DFT results

compound & system & theory & remark & lowest-formation-energy charge state with the Fermi level at the valence band edge of amorphous In$_{3}$GaZn$_{2}$O$_{8}$ [e] & stable charge state at the CBM of amorphous In$_{3}$GaZn$_{2}$O$_{8}$ [e] \\
\hline
N on O's site with added H near the interface of amorphous HfO2 on amorphous In3GaZn2O8 & 2.6 Å into the amorphous In3GaZn2O8 from interface 1 & r2SCAN & one site in one model; shallow levels aren't counted; the passivant doesn't stay bonded at the defect; a nearby site is lower; a lower state of another sort isn't counted; includes a wider rearrangement of the stack; a more oxidized form may be more stable & 6 & 0.00 \\